Computed values

optB88-vdW run on triclinic BiNiAsO₅ in P-1, Co_Ni defect, 1 in every 4 substituted (remark: doubtful) finished: theoretical widest gap near the Fermi level = 0.494 eV
HSEsol run on hexagonal MnLa₄OSe₆ in P6₃mc, S_Se defect (5-fold site), 1 in every 12 substituted finished: theoretical widest gap near the Fermi level = 2.490 eV, theoretical gap between filled and empty levels = 2.490 eV, net spin moment of the cell = 10 μB, largest spin moment on one atom = 4.445 μB